Computed values

Compound  Space group  Case  Theory  Remark  Result
GaInAsSb  Pm, no. 6  neutral In vacancy (site 2 of 3), 24-atom supercell  DFT-PBEsol  -  average displacement of first-nearest-neighbor atoms away from the defect site -0.290 angstrom; max. displacement of host atoms 0.301 angstrom
In5AlP4As2  P3m1  neutral P-on-As antisite (next to 4 In), 36-atom cell  DFT-r2SCAN  -  average displacement of first-nearest-neighbor atoms away from the defect site -0.062 angstrom; max. displacement of host atoms 0.068 angstrom
GeSi$_{6}$C$_{6}$Sn  Cm, no. 8  neutral C-on-Si antisite (site 2 of 6), 42-atom supercell  DFT-PBE  -  average displacement of first-nearest-neighbor atoms away from the defect site -0.171 angstrom; max. displacement of host atoms 0.745 angstrom
triclinic ruthenium tetraphosphide  -  neutral P vacancy (site 6 of 6), 30-atom supercell  DFT-PBE  -  average displacement of first-nearest-neighbor atoms away from the defect site 0.001 angstrom; max. displacement of host atoms 0.284 angstrom
W$_{2}$SSe$_{3}$  P3m1, no. 156  neutral W vacancy (next to 6 Se), 24-atom supercell  r2SCAN+D3(BJ)  -  average displacement of first-nearest-neighbor atoms away from the defect site -0.015 angstrom; max. displacement of host atoms 0.084 angstrom
Zn2SSe  P-4m2  neutral S-on-Se antisite, 32-atom cell  DFT-PBEsol  -  average displacement of first-nearest-neighbor atoms away from the defect site -0.089 angstrom; max. displacement of host atoms 0.089 angstrom
MgSiAs$_{2}$O$_{8}$  Amm2, no. 38  neutral O vacancy (site 3 of 4), 24-atom supercell  DFT-r2SCAN  -  average displacement of first-nearest-neighbor atoms away from the defect site -0.053 angstrom; max. displacement of host atoms 0.582 angstrom
GaAgBeS$_{3}$  P-1, no. 2  neutral Ga vacancy, 36-atom supercell  DFT (LDA)  -  average displacement of first-nearest-neighbor atoms away from the defect site 0.148 angstrom; max. displacement of host atoms 1.012 angstrom
Y$_{2}$GeI$_{2}$  R-3m, no. 166  neutral Ge vacancy, 35-atom supercell  PBE+D3(BJ)  -  average displacement of first-nearest-neighbor atoms away from the defect site 0.041 angstrom; max. displacement of host atoms 0.058 angstrom
WGeSi  I4mm  neutral Ge-on-Si antisite, under -1% of biaxial strain in the (001) plane, 27-atom cell  DFT-PBE  -  average displacement of first-nearest-neighbor atoms away from the defect site 0.020 angstrom; max. displacement of host atoms 0.025 angstrom
MoWTe$_{4}$  P-6m2, no. 187  neutral W-on-Te antisite (next to 3 W), 24-atom supercell  rev-vdW-DF2  -  average displacement of first-nearest-neighbor atoms away from the defect site -0.268 angstrom; max. displacement of host atoms 0.276 angstrom
CdZnO2  P3m1  neutral Zn-on-Cd antisite, 36-atom cell  DFT-PBEsol  -  average displacement of first-nearest-neighbor atoms away from the defect site -0.181 angstrom; max. displacement of host atoms 0.217 angstrom
Ba3SrMo4O16  P1  neutral O vacancy (site 7 of 16), 24-atom cell  DFT-PBEsol  -  average displacement of first-nearest-neighbor atoms away from the defect site 0.103 angstrom; max. displacement of host atoms 0.295 angstrom
Y2Sc2InN5  Cm  neutral In-on-Sc antisite (site 2 of 2), 30-atom cell  DFT-PBEsol  -  average displacement of first-nearest-neighbor atoms away from the defect site 0.078 angstrom; max. displacement of host atoms 0.127 angstrom
W$_{2}$TaN$_{3}$  P-6m2, no. 187  neutral N vacancy (next to 6 W), 24-atom supercell  DFT-PBE  -  average displacement of first-nearest-neighbor atoms away from the defect site -0.030 angstrom; max. displacement of host atoms 0.054 angstrom
silicon dioxide (SiO$_{2}$)  Ima2, no. 46  neutral O vacancy (site 3 of 3), 36-atom supercell  DFT-PBEsol  -  average displacement of first-nearest-neighbor atoms away from the defect site -0.340 angstrom; max. displacement of host atoms 0.342 angstrom
B6P  R-3m  neutral P vacancy, 28-atom cell  DFT-r2SCAN  -  average displacement of first-nearest-neighbor atoms away from the defect site 0.033 angstrom; max. displacement of host atoms 0.077 angstrom
zinc-blende SiGe  F-43m  neutral Si-on-Ge antisite, 54-atom cell  DFT-PBE  -  average displacement of first-nearest-neighbor atoms away from the defect site -0.038 angstrom; max. displacement of host atoms 0.038 angstrom
Sn2PtS6  P-3m1  neutral Sn-on-Pt antisite, 36-atom cell  PBE+D3(BJ)  -  average displacement of first-nearest-neighbor atoms away from the defect site 0.164 angstrom; max. displacement of host atoms 0.165 angstrom
TiZrMg$_{2}$S$_{6}$  R3, no. 146  neutral Mg-on-Zr antisite, 40-atom supercell  DFT-PBE  -  average displacement of first-nearest-neighbor atoms away from the defect site 0.026 angstrom; max. displacement of host atoms 0.132 angstrom
SrBaF$_{4}$  R-3m, no. 166  neutral Sr vacancy, 24-atom supercell  DFT-PBE  -  average displacement of first-nearest-neighbor atoms away from the defect site 0.263 angstrom; max. displacement of host atoms 0.290 angstrom
Mo$_{3}$WS$_{5}$Se$_{3}$  Cm, no. 8  neutral S vacancy (site 2 of 5), 24-atom supercell  PBE+D3(BJ)  -  average displacement of first-nearest-neighbor atoms away from the defect site -0.027 angstrom; max. displacement of host atoms 0.048 angstrom
zinc metasilicate (ZnSiO$_{3}$)  C2/m, no. 12  neutral O vacancy (2-fold site), 30-atom supercell  DFT-PBE  -  average displacement of first-nearest-neighbor atoms away from the defect site -0.073 angstrom; max. displacement of host atoms 0.080 angstrom
Ni$_{4}$MoTi  F-43m, no. 216  neutral Mo-on-Ti antisite, 24-atom supercell  DFT-PBEsol  -  average displacement of first-nearest-neighbor atoms away from the defect site -0.014 angstrom; max. displacement of host atoms 0.131 angstrom
Ge$_{3}$Si$_{5}$  P3m1, no. 156  neutral Ge vacancy (site 2 of 3), 32-atom supercell  DFT-PBEsol  -  average displacement of first-nearest-neighbor atoms away from the defect site -0.249 angstrom; max. displacement of host atoms 0.507 angstrom
HgCdTe$_{2}$  R3m, no. 160  neutral Cd vacancy (site 2 of 2), 32-atom supercell  DFT-PBEsol  -  average displacement of first-nearest-neighbor atoms away from the defect site -0.275 angstrom; max. displacement of host atoms 0.382 angstrom
CuPt-ordered GaInSb$_{2}$  R3m, no. 160  neutral Ga-on-Sb antisite (next to 1 Ga and 3 In), 28-atom supercell  DFT-PBE  -  average displacement of first-nearest-neighbor atoms away from the defect site -0.155 angstrom; max. displacement of host atoms 0.199 angstrom
Cu$_{2}$Na$_{2}$TeO$_{6}$  C2/m, no. 12  neutral Na vacancy, 33-atom supercell  DFT-r2SCAN  -  average displacement of first-nearest-neighbor atoms away from the defect site 0.053 angstrom; max. displacement of host atoms 0.237 angstrom
PbLi$_{2}$GeS$_{4}$  I-42m, no. 121  neutral Pb vacancy, 32-atom supercell  DFT-r2SCAN  -  average displacement of first-nearest-neighbor atoms away from the defect site 0.089 angstrom; max. displacement of host atoms 0.165 angstrom
WTiBi$_{2}$O$_{8}$  C2, no. 5  neutral O vacancy (site 3 of 4), 24-atom supercell  DFT-PBE  doubtful: the result may have an error that comes from the set-up or the analysis  average displacement of first-nearest-neighbor atoms away from the defect site 0.101 angstrom
AlGaB2P4  P3m1  neutral B-on-P antisite (site 2 of 4), 32-atom cell  DFT-PBEsol  doubtful: the result may have an error that comes from the set-up or the analysis  average displacement of first-nearest-neighbor atoms away from the defect site -0.145 angstrom
TaLaBa$_{2}$O$_{6}$  R-3, no. 148  neutral Ba vacancy, 30-atom supercell  DFT-r2SCAN  -  average displacement of first-nearest-neighbor atoms away from the defect site 0.181 angstrom; max. displacement of host atoms 0.186 angstrom